Computed values

ordered VGe0.25Sn0.75 in No. 38
functional: DFT-r2SCAN
formation enthalpy: 0.45 eV/atom

Bi1 In1 Pd1 in No. 186
functional: DFT-r2SCAN
cell volume per atom: 24.4 A^3/atom

ordered Mg0.5Zn0.5O in No. 141, (001) plane strained biaxially by -2.25%
functional: DFT-PBEsol
strain energy E_s: 9.582 meV/atom
average in-plane stress (tensile positive): -6.997 GPa

Nb8 Ni1 Ru3 in No. 12
functional: r2SCAN+rVV10
remark: doubtful: the cell and its end members may not have kept one structure
alloy formation enthalpy from the I4/mmm parent compounds Nb2Ru and Nb2Ni: 58.11 meV/atom

C1 Ge3 Si2 Sn2 in No. 38, -4.5% strain along the [001] axis, no transverse cell relaxation
functional: DFT-PBEsol
strain energy E_s: 15.09 meV/atom
uniaxial tensile stress (negative in compression): -5.171 GPa

Nb2Ag in P4/nmm
functional: MS-PBEl
cell volume per atom: 17.6 A^3/atom

scheelite-type SrWO4, uniaxial [110] strain of +1.6%
functional: r2SCAN+D3(BJ)
calculated minimum direct energy gap: 4.924 eV

Hf2 Ta1 W3 in No. 123, at the lattice parameters of TaNb2W3
functional: TPSS
calculated E_g: 0.00 eV

O5 Ta2 in No. 59, at the lattice parameters of V2O5
functional: rVV10
mean NN distance: 1.837 Å
mean distance d_avg of the 5 nearest atoms from the Ta site: 1.931 Å

Au2 V3 in No. 139
functional: DFT-HSE06
N(E) within ~0.2 eV of E_F: 0.525 states/eV per atom

ordered KNa0.25Li0.75S0.5Se0.5 in No. 42
functional: DFT-PBEsol
transverse elastic wave velocity in the polycrystal: 2.507 km/s
Debye temperature from elastic wave velocities: 289.2 K

ordered Sn0.25Si0.75 in No. 44, +1.6% strain along the [001] axis, no transverse cell relaxation
functional: GFN1-xTB (tight binding)
lowest zone-center optical phonon frequency (negative if imaginary): 39.15 cm^-1

ordered In0.75Al0.25Sb0.25As0.75 in No. 38
functional: DFT-HSE06
cell volume per atom: 28.6 A^3/atom

Mg1 O6 V2 in No. 12
functional: mTASK
remark: doubtful: a label or description may not fit the structure that was computed
calculated minimum direct energy gap: 3.695 eV

Ni2 Pd1 Sn4 in No. 166, at 16 GPa
functional: DFT-r2SCAN
ΔV/V_0: -10.40 %

Cl1 F5 Pb2 in No. 107
functional: DFT-r2SCAN
harmonic mean of the directional hole effective masses: 0.848 mₑ